Relaxed structures from a DFT study of a Si vacancy near the interface of SiO2 on the polar faces of 4H-SiC (model 3)

They can include metastable forms and reference structures, such as a clean host or a free molecule. Learned potentials proposed many of the starting structures, and made any amorphous part.

A periodic cell (C182H16O124Si237, charge -2, net moment 2 μB), relaxed in HSE06:
559
Lattice="10.6704 11.089 0 -11.524 11.089 0 -0.2774 0.1456 26.3739" pbc="T T T"
C 4.121 4.498 0.604
C 3.272 7.491 0.593
C 3.684 15.58 0.619
C 2.845 18.567 0.592
C 0.035 0.055 0.75
C 1.954 2.184 0.747
C -0.972 3.016 0.733
C 1.152 5.223 0.745
C -5.591 9.64 0.687
C 5.506 9.653 0.684
C -3.496 11.876 0.683
C 7.604 11.882 0.673
C -6.497 12.614 0.703
C 4.597 12.617 0.712
C -1.397 14.101 0.74
C -4.389 14.855 0.68
C 6.698 14.853 0.69
C -1.806 5.969 0.792
C -4.791 6.707 0.771
C 6.311 6.714 0.762
C 0.33 8.175 0.795
C -2.588 8.98 0.818
C 8.51 8.982 0.821
C -8.688 10.411 0.832
C 2.406 10.415 0.835
C -0.394 11.145 0.755
C 1.526 13.273 0.759
C 0.722 16.309 0.757
C -2.23 17.057 0.802
C -0.096 19.261 0.798
Si -7.813 13.842 1.239
Si 0.724 3.5 1.342
Si -2.254 4.245 1.329
Si 2.863 5.743 1.268
Si -6.09 7.937 1.314
Si 5.01 7.946 1.306
Si -6.913 10.884 1.287
Si 4.181 10.888 1.293
Si -1.756 12.354 1.289
Si 9.342 12.357 1.283
Si -4.79 13.117 1.317
Si 6.305 13.116 1.322
Si 3.281 13.838 1.255
Si -2.677 15.332 1.332
Si -5.677 16.074 1.306
Si 5.413 16.07 1.318
Si 2.433 16.827 1.279
Si -0.109 6.457 1.372
Si -3.073 7.204 1.355
Si 2.025 8.663 1.38
Si -0.871 9.446 1.415
Si -3.925 10.18 1.378
Si 7.174 10.187 1.373
Si 0.295 14.586 1.353
Si -0.535 17.546 1.38
Si -3.497 18.295 1.356
Si 1.6 19.747 1.378
Si -1.297 20.536 1.416
Si -9.9 11.635 1.623
Si 1.194 11.635 1.631
C 0.744 3.499 3.227
C -2.246 4.238 3.217
C 2.883 5.732 3.17
C -0.101 6.46 3.249
C -3.085 7.216 3.233
C -6.092 7.94 3.204
C 5.008 7.944 3.195
C -3.934 10.162 3.244
C 7.164 10.165 3.239
C -6.931 10.886 3.196
C 4.165 10.889 3.201
C -1.798 12.365 3.205
C 9.3 12.366 3.2
C -4.799 13.111 3.2
C 6.298 13.11 3.205
C 3.292 13.849 3.174
C -7.804 13.85 3.159
C 0.317 14.588 3.238
C -2.672 15.325 3.219
C -5.666 16.07 3.19
C 5.427 16.068 3.201
C 2.455 16.819 3.185
C -3.509 18.307 3.232
C 2.037 8.669 3.259
C -0.924 9.427 3.285
C -0.527 17.549 3.257
C 1.612 19.755 3.261
C -1.348 20.517 3.287
C -9.912 11.632 3.409
C 1.184 11.633 3.416
Si 2.456 4.003 3.826
Si -3.524 5.475 3.844
Si 4.581 6.217 3.829
Si -3.089 13.599 3.844
Si 8.011 13.599 3.842
Si -6.091 14.346 3.82
Si 5.007 14.344 3.828
Si 2.028 15.09 3.838
Si -3.95 16.565 3.839
Si 4.153 17.304 3.84
Si 0.309 1.794 3.908
Si -0.534 4.737 3.864
Si 1.608 6.945 3.87
Si -1.374 7.697 3.883
Si -4.377 8.432 3.855
Si 6.721 8.434 3.85
Si -7.357 9.17 3.866
Si 3.74 9.169 3.865
Si 0.764 9.887 3.95
Si -2.221 10.652 3.88
Si 8.877 10.655 3.878
Si -5.226 11.388 3.852
Si 5.871 11.386 3.854
Si -8.182 12.137 3.885
Si 2.914 12.136 3.895
Si -0.119 12.882 3.915
Si -0.962 15.826 3.868
Si 1.181 18.034 3.878
Si -1.801 18.787 3.885
Si 0.34 20.976 3.949
C 2.461 4.001 5.717
C -0.525 4.741 5.749
C -3.52 5.475 5.734
C 4.586 6.218 5.714
C -4.378 8.428 5.742
C 6.723 8.43 5.733
C -5.226 11.384 5.739
C 5.872 11.383 5.741
C -3.09 13.602 5.735
C 8.01 13.602 5.734
C -6.084 14.346 5.71
C 5.014 14.345 5.72
C 2.034 15.089 5.735
C -3.945 16.566 5.724
C 4.159 17.305 5.731
C 0.32 1.787 5.779
C 1.61 6.952 5.75
C -1.381 7.698 5.764
C -7.359 9.174 5.755
C 3.737 9.173 5.75
C 0.756 9.903 5.813
C -2.231 10.648 5.765
C 8.868 10.649 5.763
C -8.196 12.131 5.761
C 2.901 12.133 5.774
C -0.109 12.877 5.789
C -0.953 15.829 5.755
C 1.184 18.041 5.764
C -1.804 18.786 5.768
C 0.334 20.99 5.816
Si -5.658 16.077 6.343
Si 0.761 3.513 6.384
Si -2.229 4.244 6.362
Si 2.887 5.722 6.371
Si -0.094 6.468 6.388
Si -3.088 7.201 6.372
Si -6.084 7.937 6.375
Si 5.015 7.934 6.369
Si 2.036 8.668 6.409
Si -0.955 9.415 6.418
Si -3.944 10.15 6.375
Si 7.155 10.147 6.373
Si -6.928 10.896 6.387
Si 4.17 10.889 6.39
Si -9.913 11.644 6.408
Si 1.182 11.64 6.412
Si -1.814 12.374 6.389
Si 9.289 12.376 6.388
Si -4.806 13.114 6.354
Si 6.297 13.11 6.353
Si -7.788 13.861 6.363
Si 3.314 13.861 6.374
Si 0.329 14.603 6.39
Si -2.663 15.334 6.36
Si 5.44 16.072 6.353
Si 2.46 16.809 6.379
Si -0.524 17.555 6.392
Si -3.518 18.29 6.368
Si 1.614 19.76 6.414
Si -1.381 20.505 6.415
C -2.219 4.249 8.237
C 2.884 5.725 8.246
C -3.082 7.203 8.248
C 5.015 7.931 8.237
C -4.809 13.11 8.23
C 6.295 13.108 8.228
C -7.798 13.855 8.224
C 3.307 13.859 8.249
C -2.653 15.338 8.234
C -5.656 16.079 8.209
C 5.438 16.073 8.233
C -3.509 18.292 8.244
C 0.768 3.51 8.255
C -0.088 6.482 8.26
C -6.088 7.934 8.257
C 2.028 8.675 8.277
C -0.954 9.421 8.301
C -3.943 10.141 8.256
C 7.157 10.139 8.252
C -6.936 10.893 8.262
C 4.161 10.886 8.264
C -9.918 11.643 8.295
C 1.178 11.641 8.298
C -1.81 12.37 8.257
C 9.293 12.372 8.256
C 0.335 14.602 8.273
C 2.457 16.811 8.264
C -0.516 17.564 8.276
C 1.609 19.763 8.296
C -1.378 20.509 8.298
Si -3.932 3.754 8.835
Si -4.376 14.849 8.837
Si -0.106 0.059 8.931
Si 2.043 2.291 8.922
Si -0.934 3.009 8.883
Si 4.153 4.487 8.875
Si 1.188 5.241 8.915
Si -1.784 5.983 8.886
Si -4.786 6.713 8.866
Si 6.302 6.71 8.863
Si 3.306 7.437 8.925
Si 0.336 8.192 8.948
Si -2.653 8.916 8.922
Si 5.443 9.645 8.889
Si -5.655 9.66 8.886
Si -8.64 10.405 8.919
Si 2.455 10.388 8.927
Si -0.536 11.146 8.934
Si -3.521 11.875 8.863
Si 7.585 11.87 8.857
Si -6.532 12.635 8.879
Si 4.577 12.618 8.872
Si 1.614 13.368 8.921
Si -1.38 14.093 8.875
Si 3.728 15.575 8.887
Si 0.753 16.327 8.912
Si -2.227 17.069 8.88
Si 2.88 18.527 8.921
Si -0.098 19.285 8.945
Si -3.082 20.002 8.919
C -3.927 3.758 10.693
C 1.042 5.209 10.738
C -4.783 6.716 10.737
C 3.333 7.58 10.743
C -3.526 11.861 10.729
C 7.58 11.861 10.72
C 4.567 12.621 10.749
C -1.373 14.083 10.749
C -4.351 14.848 10.693
C -7.269 15.466 10.682
C -5.201 17.805 10.733
C -0.114 0.063 10.834
C -0.937 2.989 10.758
C -1.779 5.995 10.763
C -2.646 8.909 10.829
C -5.659 9.649 10.767
C 5.455 9.65 10.766
C -8.645 10.403 10.809
C 2.444 10.41 10.816
C -0.546 11.159 10.838
C -6.542 12.619 10.757
C -9.48 13.373 10.827
C 1.618 13.382 10.823
C 3.72 15.577 10.774
C 0.749 16.332 10.806
C -2.204 17.074 10.76
C 2.87 18.52 10.825
C -3.067 19.993 10.825
C 0.334 8.219 10.861
C -0.091 19.299 10.859
Si -2.196 4.255 11.306
Si -5.218 4.985 11.294
Si -4.815 13.12 11.272
Si 6.298 13.111 11.266
Si -2.647 15.337 11.304
Si -5.676 16.083 11.297
Si 0.775 3.54 11.437
Si -3.072 7.159 11.428
Si -6.075 7.918 11.382
Si 5.004 7.894 11.391
Si -3.946 10.141 11.38
Si 7.155 10.142 11.373
Si -6.931 10.897 11.392
Si 4.169 10.877 11.384
Si 1.179 11.648 11.435
Si -9.919 11.655 11.438
Si -1.862 12.384 11.422
Si 9.241 12.388 11.415
Si 0.311 14.606 11.405
Si -3.511 18.246 11.43
Si -0.05 6.484 11.474
Si -9.049 8.697 11.484
Si 2.058 8.662 11.503
Si -0.945 9.437 11.511
Si -7.784 13.905 11.486
Si 3.336 13.864 11.462
Si 2.445 16.79 11.466
Si -0.517 17.569 11.456
Si -1.38 20.529 11.506
C -2.177 4.265 13.13
C -5.241 4.992 13.107
C -4.814 13.087 13.078
C 6.289 13.093 13.071
C -2.627 15.353 13.124
C -5.696 16.076 13.103
C 7.142 10.119 13.24
C 0.726 3.529 13.323
C -3.075 7.112 13.346
C -6.073 7.884 13.254
C 5.021 7.873 13.261
C -3.961 10.114 13.254
C -6.916 10.889 13.278
C 4.19 10.882 13.268
C -9.924 11.678 13.32
C 1.177 11.683 13.316
C -1.918 12.397 13.346
C 9.18 12.399 13.327
C 0.277 14.614 13.283
C -0.06 6.498 13.38
C -9.018 8.721 13.416
C 2.083 8.712 13.448
C 3.368 13.874 13.44
C 2.436 16.768 13.423
C -0.494 17.582 13.373
C -3.509 18.198 13.356
C -0.945 9.466 13.47
C -7.74 13.882 13.471
C -1.376 20.552 13.463
Si 5.897 11.426 13.747
Si 0.234 1.809 13.836
Si -2.811 2.663 13.831
Si -4.356 8.354 13.824
Si 6.725 8.361 13.824
Si -5.206 11.431 13.76
Si -0.19 12.887 13.83
Si -3.254 13.751 13.844
Si 4.205 17.23 13.846
Si -0.557 4.776 13.889
Si -3.555 5.27 13.858
C 2.861 5.682 13.939
Si 4.592 6.125 13.917
Si -8.176 12.131 13.926
Si 2.935 12.111 13.905
Si -5.894 14.397 13.864
Si 5.225 14.393 13.868
Si -1.023 15.856 13.873
Si -4.026 16.354 13.864
Si -1.379 7.68 14
Si 3.855 9.146 13.956
Si -7.245 9.167 13.95
Si -10.298 9.991 14.048
Si -2.319 10.664 13.983
Si 8.773 10.677 13.976
Si 1.96 15.006 14.023
Si 1.218 18.088 14.021
Si -1.825 18.777 13.998
Si 1.647 6.981 14.131
Si 0.814 9.986 14.061
Si 2.399 3.962 14.15
C -3.935 3.735 15.08
C -4.369 14.814 15.082
O 0.022 1.788 15.445
O -5.078 11.645 15.38
O 6.024 11.668 15.361
O -0.338 12.975 15.443
O -0.83 4.856 15.532
O 5.227 6.027 15.472
H -1.444 7.661 15.479
O -4.393 8.249 15.45
O 6.753 8.366 15.452
O 2.996 11.944 15.533
O -1.31 15.935 15.511
O 4.417 17.021 15.461
H -1.828 18.748 15.481
O -6.872 9.13 15.585
O 4.24 9.142 15.596
O -2.642 10.681 15.621
O 8.463 10.717 15.614
O -8.14 11.91 15.551
O 2.01 3.469 15.746
O -10.088 10.187 15.7
O 0.99 10.291 15.705
O 1.622 14.741 15.66
O 1.342 18.277 15.663
O 1.434 7.392 15.762
H -3.924 3.725 16.164
H -4.373 14.821 16.166
Si -3.99 11.095 16.434
Si 7.114 11.137 16.423
Si 0.932 2.541 16.54
Si -5.546 8.737 16.469
Si 5.582 8.789 16.48
Si 0.587 13.754 16.501
Si -9.157 11.209 16.587
Si 1.961 11.276 16.577
Si 4.805 6.128 17.008
Si -0.519 4.849 17.114
Si -1.01 15.983 17.091
Si 4.281 17.131 17.053
O 3.234 6.03 17.23
Si 1.829 6.788 17.197
Si 1.434 17.85 17.217
O -4.799 9.941 17.26
O 6.304 10.009 17.276
O 1.284 12.563 17.326
O 7.473 12.332 17.436
O -9.934 12.41 17.364
O -0.093 3.338 17.513
O -5.876 7.523 17.487
O 5.3 7.592 17.529
O -3.614 12.265 17.468
O -0.419 14.533 17.501
O 0.158 16.974 17.507
O 2.749 16.973 17.487
O 0.738 5.701 17.591
O -8.372 10.509 17.808
O 2.696 10.542 17.806
O 5.071 15.941 17.79
O -6.062 16.004 17.84
O -1.701 5.519 18.015
O -2.196 16.586 18.027
O 1.398 18.94 18.415
O 1.837 7.795 18.476
Si -3.937 12.756 18.945
Si 7.178 12.761 18.938
O -4.521 14.258 18.966
O 6.618 14.275 19.025
Si -5.816 15.2 19.2
Si 5.3 15.193 19.198
Si -1.459 6.276 19.441
Si -8.521 10.534 19.415
Si 2.583 10.527 19.414
Si -1.896 17.361 19.443
O -1.01 18.735 19.442
O -0.583 7.654 19.451
O -7.067 14.268 19.636
O 4.047 14.264 19.635
Si 0.92 8.207 19.742
O -4.998 11.772 19.689
O 6.101 11.781 19.667
Si 0.492 19.305 19.716
O -9.938 9.825 19.84
O 1.171 9.819 19.849
O -2.55 12.722 19.785
O 8.571 12.66 19.759
O -7.271 9.628 19.932
O 3.842 9.617 19.904
O -2.927 6.688 19.959
O -3.344 17.771 20.013
O -8.468 12.03 20.055
O 2.646 12.021 20.063
O -5.117 5.232 20.326
O -0.714 5.193 20.404
O -5.512 16.273 20.369
O -1.112 16.265 20.362
O 5.872 7.843 20.534
O -5.212 7.885 20.494
Si -4.317 6.567 20.754
Si -7.688 13.27 20.755
Si 3.427 13.262 20.756
Si -4.743 17.624 20.795
Si -6.316 8.939 21.033
Si 4.778 8.93 21.027
O 1.342 7.633 21.21
O 0.953 18.712 21.167
Si -5.253 11.694 21.295
Si 5.859 11.687 21.274
Si 8.642 12.729 21.363
Si -2.491 12.798 21.39
O -5.511 10.162 21.748
O 5.595 10.156 21.722
O -6.514 12.624 21.667
O 4.609 12.625 21.664
O -1.617 3.118 21.805
Si -0.742 4.464 21.837
O -8.605 14.144 21.753
O 2.506 14.13 21.758
O -2.12 14.291 21.836
Si -1.165 15.587 21.822
O -7.264 8.116 22.04
O 3.804 8.152 22.046
O 9.687 11.675 21.987
O -1.418 11.771 22.015
O -3.937 12.342 21.981
O 7.184 12.313 21.96
O 2.803 5.713 22.105
O 2.37 16.778 22.093
O -3.964 6.404 22.329
Si 2.47 7.289 22.313
Si 2.059 18.358 22.294
O 0.273 15.217 22.426
O -4.395 17.453 22.372
O 0.707 4.161 22.452
Si 2.308 4.264 22.626
Si 1.872 15.333 22.621
O -1.853 16.662 22.794
O -1.496 5.444 22.852
O 8.792 9.578 23.278
O -2.354 9.665 23.278
Si -2.868 6.002 23.431
Si 9.507 11.023 23.445
Si -3.259 17.058 23.437
Si -1.604 11.089 23.459
O 2.026 7.609 23.875
O 1.616 18.672 23.858
O -11.221 11.043 24.119
O -0.134 11.062 24.125
O 2.728 4.192 24.204
O 2.263 15.273 24.207
O -2.392 7.295 24.256
O -2.903 18.33 24.346
Si -3.018 8.744 24.428
Si -3.459 19.813 24.442
O -3.459 5.01 24.529
O -4.62 8.599 24.547
O 6.458 8.67 24.524
O -2.507 11.946 24.479
O 8.581 11.867 24.451
O -3.716 15.934 24.474
O 4.809 15.126 24.643
O -6.227 15.263 24.611
O -7.111 9.077 24.695
O 3.966 9.123 24.698
O -5.123 11.072 24.68
O 5.927 11.15 24.689
O -4.448 13.491 24.685
O 6.802 13.56 24.669
O 4.077 6.418 24.768
O 3.659 17.459 24.77
Si 3.924 4.836 25.114
Si -7.911 7.704 25.058
Si 3.174 7.744 25.065
Si 3.473 15.88 25.125
Si -5.696 9.649 25.212
Si 5.382 9.704 25.206
Si -3.944 12.073 25.21
Si 7.166 12.095 25.196
Si -4.763 14.959 25.203
Si 6.308 14.969 25.217
Si -10.703 11.486 25.574
Si 0.391 11.494 25.581
O 1.362 1.967 25.721
O 0.936 13.062 25.732
O -2.542 9.416 25.808
O 8.557 9.405 25.811
O -9.355 10.555 25.798
O 1.738 10.561 25.801
H -1.217 3.183 26.01
H 0.818 5.361 26.022
H 6.053 6.864 26.042
H -6.764 12.741 25.979
H 4.323 12.748 25.989
H -1.638 14.27 26.017
H 0.392 16.447 26.033
H -2.054 6.134 26.078
H -5.05 6.849 26.052
H 0.052 8.334 26.073
H -2.474 17.219 26.088
H -0.376 19.417 26.076
